{"formula": "N-on-O substitutional defect near the amorphous Al₂O₃/amorphous InGaZnO₄ heterointerface", "case": "at a depth of 6.6 Å in amorphous InGaZnO₄ from interface 2, with 2 Ga, 1 In and 1 Zn nearest neighbors", "xc": "HSE06", "remark": "one site in one model", "net spin moment, q = -1 [μB]": 0.00, "shortest bond length of the N atom, to Ga, charge state -1 [Å]": 1.885, "IAO-based partial atomic charge on N at total charge -1 [e]": -1.09}
{"formula": "clean (010) surface of β-Ga₂O₃", "case": "surface Ga atom (bonded to 3 O, and to C of the adsorbate; 0.1 Å above the adsorbate-free surface's top heavy atom) beside intact adsorbed acetylacetone (enol), at a coverage of 0.73/nm²", "xc": "PBEsol ΔSCF on r2SCAN+rVV10 geometries", "remark": "its lab check passed, but had no case like this; the surface is metastable, as it has a lower form; at best metastable, as a reacted form is lower; a bond of the surface opens", "XPS chemical shift of Ga 2p3/2 from the substrate component [eV]": -0.28}
{"formula": "a 4-atom Pd cluster on monolayer 1T-PtSe2", "case": "unreacted with the surface", "xc": "r2SCAN+rVV10 in VASP", "remark": "this method missed its lab check", "E_upright/heaped − E_flat [eV]": 0.29}
{"formula": "amorphous 3:2:1 indium-gallium-zinc oxide", "case": "Ga atom (bonded to 4 O at 1.85 to 1.90 Å), sample 4, generated by quenching, no defect introduced", "xc": "LAK on r2SCAN geometries", "remark": "such values missed their lab check; a learned potential made the glass", "C_Q(⁷¹Ga) [MHz]": 14.9}
{"formula": "Ge(111):H with one H per top Ge", "case": "etch step (*Ge)Si(OH)3 + H(g) → *Ge• + SiH(OH)3(g) (H• breaking the last Si-Ge back bond, from the Si side), 1.25 nm² supercell", "xc": "rev-vdW-DF2//r2SCAN+rVV10", "remark": "r2SCAN+rVV10 missed its lab check on barriers; no saddle was found; semilocal DFT tends to lower or remove radicals' barriers", "overall activation energy with desorption included, taken as the largest climb from any state to a later one [eV]": 0.24}
{"formula": "cubic carbon", "sg": "Fd3̄m", "case": "substitutional zinc dopant, charge -1, spin 1/2, about C3v symmetry, nucleus: C with 4 C at 1.51 to 1.56 Å, 4.15 Å from the atom with the most spin, mean of 3 alike", "xc": "HSE06", "¹³C Fermi contact term a [MHz]": 3.83, "dipolar part of the ¹³C hyperfine interaction, (A∥ − A_iso)/2 [MHz]": 1.85, "spin density integrated over the atom's Voronoi cell [electrons]": 0.013, "PAW-sphere s spin population of the atom [electrons]": 0.001, "integrated p spin density inside the atomic PAW sphere [electrons]": 0.007}
{"formula": "hydroxylated monoclinic HfO2(-111), with 2.3 terminal OH and 2.3 bridging OH per nm²", "case": "C atom (in C3H8AlO2; bonded to 3 H and C; one of 2 alike) of the adsorbed product of the step O-AlMe(OiPr)* + H2O → O-Al(OH)(OiPr)* + CH4 (earlier: AlMe2(OiPr) monomer binds at O-H and loses Me as CH4), coverage 0.76 per nm²", "xc": "r2SCAN ΔSCF on r2SCAN+rVV10 geometries", "remark": "not checked against measurements; the product may have lower forms", "ΔEB(C 1s) vs. C bonded to 3 H and C in AlMe2(OiPr)(g) [eV]": -0.52, "initial-state part of the C 1s shift (relative to C bonded to 3 H and C in gaseous AlMe2(OiPr)) [eV]": 0.52, "ΔBE_fs(C 1s) relative to C bonded to 3 H and C in gas-phase AlMe2(OiPr) [eV]": -1.04}
{"formula": "cubic intermetallic IrAl", "sg": "Pm3̄m", "case": "freestanding 5.08-nm-thick (110)-oriented thin film, number of atomic layers: 24, T: 300 K, transport axis: [001]", "xc": "PBEsol + non-self-consistent spin-orbit coupling on rescaled r2SCAN geometries", "remark": "not checked against measurements", "Sharvin conductance per unit width with EF shifted by -0.2 eV [G₀/nm]": 24.2, "Sharvin conductance per unit width with EF shifted by -0.1 eV [G₀/nm]": 23.4, "Sharvin conductance per unit width with EF shifted by +0.1 eV [G₀/nm]": 24.7, "Sharvin conductance per unit width with EF shifted by +0.2 eV [G₀/nm]": 30.3}
{"formula": "β-Si₃N₄(0001) with respective NH₂ and NH surface densities of 6.0 and 6.0 nm⁻²", "case": "reaction N-H* + Cu(hfac)(vtms) → N-Cu(vtms)* + Hhfac (first ligand exchange; vtms = vinyltrimethylsilane), cell area 1.50 nm²", "xc": "r2SCAN+rVV10", "remark": "this method missed its lab check on barriers; the saddle may be that of another motion", "forward barrier from the adsorbed state [eV]": 2.04, "E(TS) − E(separated reactants) [eV]": 0.68, "back-reaction barrier from the surface-bound products [eV]": 0.05, "effective barrier with desorption included (largest climb from any state to a later one along the reaction path) [eV]": 2.67}
{"formula": "N,H-codoped tetragonal HfO₂ (P42/nmc) with anion-site fractions of 3.12% N and 3.12% H", "case": "Hf₃₂O₆₀N₂H₂ cell at its equilibrium lattice parameters", "xc": "r2SCAN+rVV10", "remark": "not checked against measurements", "bulk modulus K (VRH) [GPa]": 203, "shear modulus (Voigt–Reuss–Hill average) [GPa]": 66}
{"formula": "cubic intermetallic Mo₃Al", "sg": "Pm3̄n", "case": "scandium atom occupying an aluminum lattice site", "xc": "optB86b-vdW on r2SCAN geometries", "remark": "not checked against measurements", "Sc impurity formation energy, referenced to bulk Sc and bulk Al [eV]": 1.60}
{"formula": "TiN(001)/a-HfO₂/TiN(001) stack", "case": "O atom (bonded to 3 Hf at 2.04 to 2.28 Å; 3.4 Å from the defect's centre; 5.2 Å into the amorphous HfO2 from the electrode's outer plane) at N on O's site (2.4 Å into the amorphous HfO2 from the electrode's outer plane) in a stack", "xc": "LAK ΔSCF on r2SCAN geometries", "remark": "atoms' shifts narrowly missed their lab check; one small model of the interface; the stack has a lower, rebuilt form; includes a wider rearrangement of the stack; the shift's zero is unsure by a few tenths of an eV", "O 1s XPS peak shift toward higher binding energy relative to the mean line of defect-free a-HfO₂ at 3–5.5 Å from the metal [eV]": -0.11}
{"formula": "rhombohedral lanthanum aluminum oxide", "case": "Siᵢ migration, path: the lowest for long-range travel, charge 0", "xc": "PBEsol", "remark": "rough, as the host's stress is far from linear; depends on the cell's size; a rival form or path lies close; not checked against measurements", "lowest principal value of the elastic dipole difference, saddle point minus orientation-averaged ground state (positive = expansive) [eV]": 0.8, "intermediate principal component of the activation elastic dipole, saddle point minus orientation-averaged ground state (positive if it expands the crystal) [eV]": 10.5, "max. principal value of the migration dipole tensor, transition state minus orientational average of the ground state (> 0 for expansion) [eV]": 39.2}
{"formula": "amorphous Co20Si80", "case": "melt-quenched, begun with parallel moments, atoms at rest", "xc": "LDA + Kubo-Greenwood on PBEsol geometries", "remark": "the same calculation in PBEsol missed its lab check on glasses; such Si-rich glasses come out far too low; not fully relaxed; a learned potential made the glass", "single-channel residual resistivity for spin along the starting moments [micro-ohm cm]": 390, "residual resistivity of one spin channel alone, spin antiparallel to the starting moments [micro-ohm cm]": 390}
{"formula": "amorphous 5:1:6 indium-gallium-zinc oxide", "case": "O atom (neighbours Zn at 1.96 Å (which has 5 O), Zn at 1.98 Å (3 O), Zn at 1.99 Å (5 O), Zn at 2.30 Å (5 O), Zn at 2.44 Å (5 O); 3.79 Å from the defect) at an O vacancy holding one H (charge -1; as H on metal; the missing O was bonded to 2 In and 2 Zn; nearest metals Zn at 2.0 Å, In at 2.0 Å, Zn at 2.2 Å, In at 2.4 Å and Zn at 3.1 Å)", "xc": "r2SCAN", "remark": "not checked against measurements; a learned potential made the glass; it may ionize in a larger cell; metals trap two of the electrons, and in HSE06 such forms are almost never as stable as charge +1; without the cell's charged background, about 0.2 eV higher per unit of positive charge; with the core hole its sign may differ", "initial-state ΔBE(O 1s) vs. the O mean in the defect-free film [eV]": -0.74, "change in the atom's initial-state O 1s binding energy on introducing the defect [eV]": -0.67}
{"formula": "a-Ga-Zn-O (Ga:Zn = 1:1) containing an H_i defect", "case": "162-atom model no. 5, EF = E_CBM, chemical potential from ½H₂", "xc": "HSE06", "remark": "a learned potential made the glass; the activation energy is too high, to judge by measurements", "ΔEf(min) + ΔEm(long-range) for charge state +1 [eV]": 0.71}
{"formula": "cluster of 5 Zn atoms on Mo(110) precovered with 0.5 ML of O at threefold sites in a (2×1) pattern", "case": "putative global minimum, unreacted with the surface", "xc": "PBEsol", "remark": "the same calculation in r2SCAN+rVV10 missed its lab check; a larger cell may hold a lower, longer shape; rests on an intact structure that is metastable against reacting with the surface; the flat form isn't level", "reaction energy for cluster(N) → cluster(N−1) + isolated adatom, all adsorbed [eV]": 0.44}
{"formula": "4H-carborundum", "sg": "P6₃mc", "case": "complex formed by an arsenic atom occupying a silicon lattice site and a magnesium atom occupying a silicon lattice site, 4H polytype, charge +1, spin 1, on the hexagonal site of Si and the quasi-cubic site of Si, about Cs symmetry, nucleus: Si with 4 C at 1.85 to 1.89 Å, 3.77 Å from the atom with the most spin, mean of 2 alike", "xc": "DD-PBE0 on HSE06 geometries", "spin density integrated over the atom's Voronoi cell [electrons]": 0.007}
{"formula": "SiH₃SiHSiH₃ on NiSi(111) with mixed Ni/Si termination and a Me-amd precoverage of 1.9 per nm²", "case": "1.54 nm² cell, Me-amd: N,N'-dimethylacetamidinate", "xc": "r2SCAN+rVV10//rev-vdW-DF2", "remark": "the same calculation in rev-vdW-DF2 missed its lab check on clean surfaces; the layer rearranges into a higher form than its reference, and a lower one may exist; the search may have missed a lower arrangement of the layer; the clean surface's cell may differ in width", "ΔE_ads relative to the clean surface (positive = weaker adsorption) [eV]": 0.27}
{"formula": "adsorbed CH₄ on amorphous Ta₂O₅ at an OH coverage of 4.7 groups per nm²", "case": "adsorbed without dissociation, 0.79/nm²", "xc": "RPBE-D3//r2SCAN+rVV10", "remark": "not checked against measurements; one small patch, and a learned potential made the glass; the surface is metastable, as it has a lower form", "adsorption energy E_ads (negative = exothermic) [eV]": -0.29}
{"formula": "a Ge dangling bond (backed by three Ge) near the interface of SiO2 on Ge(001)", "case": "0.7 Å into the Ge from interface 1, Fermi level at the VBM of Ge, against H2 molecules", "xc": "HSE06", "remark": "one site in one model; not checked against measurements", "formation energy of the charge state +1 defect from the hydrogen-passivated site [eV]": 1.26, "formation energy of the charge state 0 defect from the hydrogen-passivated site [eV]": 0.83, "formation energy of the charge state -1 defect from the hydrogen-passivated site [eV]": 0.79}
{"formula": "monoclinic zirconium oxide", "sg": "P2₁/c", "case": "complex formed by a fluorine atom occupying an oxygen lattice site and an yttrium atom occupying a zirconium lattice site, energetically preferred configuration in each charge state", "xc": "HSEsol", "remark": "not checked against measurements", "relaxation volume ΔV_rel of the -1 charge state, Fermi energy at the valence band edge [Å³]": 10.2, "relaxation volume in charge state -1 with the Fermi level at the conduction band minimum [Å³]": 9.1}
{"formula": "hexagonal tungsten monocarbide", "sg": "P6̄m2", "case": "helium in an interstitial position, in a 1 bar helium atmosphere, barring compound formation", "xc": "RPBE on rescaled r2SCAN geometries", "remark": "not checked against measurements", "log₁₀ solubility of He (He/host atomic ratio) at 100 °C": -84.1, "log₁₀ solubility of He (He/host atomic ratio) at 400 °C": -49.6, "log₁₀ solubility of He (He/host atomic ratio) at 800 °C": -33.6}
{"formula": "α-cristobalite SiO2(101) with 4.9 single silanols per nm²", "case": "gain peak (mostly the umbrella of CH3 bonded to Al) in the infrared difference spectrum (after less before, reacting groups only, field normal to the surface, 20 cm-1 line width) of the step O-SiMe3* + AlMe2(OiPr) → O-AlMe(OiPr)* + SiMe4 (earlier: SiMe3(NMe2) binds at O-H and loses NMe2 as HNMe2), 1.6 nm² cell", "xc": "r2SCAN+rVV10", "remark": "such values missed their lab check in r2SCAN+rVV10; the product may have lower forms", "harmonic wavenumber [cm-1]": 1223}
{"formula": "trigonal niobium subnitride", "sg": "P3̄1m", "case": "gold atom occupying a niobium lattice site, element-rich limits at μi = μi(pure element) or where a vacancy formation energy reaches zero, other compounds neglected", "xc": "RPBE on r2SCAN geometries", "remark": "not checked against measurements", "Au impurity formation energy in the Nb-rich limit, referenced to bulk Au [eV]": 3.09, "Au impurity formation energy in the N-rich limit, referenced to bulk Au [eV]": 1.88}
{"formula": "diamond cubic Si", "sg": "Fd-3m", "case": "Sr on Si's site, charge +1, 1 unpaired electron, Sr relaxed off the site", "xc": "HSE06 (partly with r2SCAN force constants) + T-matrix", "remark": "not checked against measurements; leaves out scattering by the defect's spin or reorientation; rough, as its spin state depends on the k-points; rough, as an atom is too loosely held to be harmonic", "frequency of the lowest phonon-scattering resonance, sharp or broad, determined from scattering phase shifts [THz]": 1.1}
{"formula": "cubic In₃AlAs₄ (indium aluminum arsenide)", "sg": "P4̄3m", "case": "palladium in an interstitial position, ordered alloy", "xc": "DD-RSH-CAM", "remark": "a lower state may be missing; this method missed its lab check", "highest stable charge state [e]": 1, "lowest charge state that is stable [e]": 0.00}
{"formula": "formation of Nb(N(CH₃)₂)Br₄ and Al(N(CH₃)₂)2Br from NbBr₅ and Al(N(CH₃)₂)3 via gas-phase ligand exchange", "xc": "PW6B95-D3(BJ)//ωB97X-D3(BJ)", "remark": "not checked against measurements", "enthalpy of reaction at 298 K [kJ mol⁻¹]": -83.2}
{"formula": "amorphous In-Ga-Zn oxide (In:Ga:Zn = 2:1:2)", "case": "O atom (bonded to 1 In, 1 Ga and 1 Zn at 1.80 to 2.10 Å), defect-free, quenched sample 5", "xc": "LAK on r2SCAN geometries", "remark": "such values missed their lab check; a learned potential made the glass; the sign means little, as η is near 1", "¹⁷O quadrupolar coupling constant C_Q [MHz]": -3.21}
{"formula": "Zr(CH3)2Cp2 adsorbed on Si-terminated ZrSi2(021) (axes c < a < b)", "xc": "rev-vdW-DF2", "ΔE_ZPE,ads [eV]": 0.05, "Bader charge on the adsorbate (net) [e]": -0.11, "ΔΦ upon adsorption (1 adsorbate per 1.53 nm²) [eV]": -1.61, "maximum harmonic vibrational wavenumber of the adsorbate [cm-1]": 3161}
{"formula": "gallium and phosphorus co-doped tetragonal-phase Hf₀.₅Zr₀.₅O₂ (P42/nmc), at 9.38% and 9.38% of cation sites, respectively", "case": "zero pressure, one Hf₁₃Zr₁₃Ga₃P₃O₆₄ SQS", "xc": "LDA", "remark": "the same calculation in r2SCAN+rVV10 missed its lab check; the tetragonal cell is distorted, and is tetragonal only on average", "εr^S (static, mean)": 24.8, "minimum principal value of the static relative permittivity tensor at fixed strain": 22.1, "middle eigenvalue of the static dielectric tensor at fixed strain": 24.8, "largest principal static dielectric constant at fixed strain": 27.5}
{"formula": "bare Si₀.₇₅Ge₀.₂₅(001)-2×1 surface, epitaxially strained to silicon (−1.0%)", "case": "reaction Pb (adatom) + Si (top layer) → Pb (top layer) + Si (adatom) (an adatom's exchange into the top layer), 2.36 nm² supercell", "xc": "r2SCAN+rVV10", "remark": "not checked against measurements; one random arrangement of the alloy", "reaction energy [eV]": 0.35}